Computed values

crystal	space group	system	functional	remark	formation energy per atom [eV per atom]	experimental value
Ge0.25Sn0.75S	Pnma	random alloy	r2SCAN+rVV10	-	-0.46	-
ordered Hf₀.₅Zr₀.₅Bi₂	P2/m	-	r2SCAN+rVV10	-	-0.15	-
Mo0.75Pt0.25S2	R3m	random alloy	r2SCAN+rVV10	The cell didn't keep the structure that is given, since its atoms lie 0.32 Å (rms) from their sites, so its values are those of a distorted form	-0.67	-
MnIr₀.₇₅Pt₀.₂₅	P4/mmm	random solid solution	r2SCAN	-	-0.52	-
Cu2CdSiSe3.583S0.417	Pmn21	random alloy	r2SCAN	-	-0.49	-
CuRh₀.₇₆₇Ga₀.₂₃₃O₂	R3̄m	random solid solution	r2SCAN	-	-0.97	-
CrSbTe4	C2/m	-	r2SCAN+rVV10	-	-0.20	-
Mo₀.₂₅Al₀.₇₅N	P6₃mc	random solid solution	r2SCAN	-	-1.11	-
BeSe₀.₁₀₈S₀.₈₉₂	F4̄3m	random solid solution	r2SCAN	-	-1.19	-
chalcopyrite AgInS2	I-42d	-	r2SCAN	-	-0.58	-
kyanite (Al₂O₅Si)	P1̄	-	r2SCAN	-	-3.21	formation enthalpy -618.7 kcal/mol (kyanite, 298 K)
In₂O₂.₈₁₂Se₀.₁₈₈	Ia3̄	random solid solution	r2SCAN	-	-1.68	-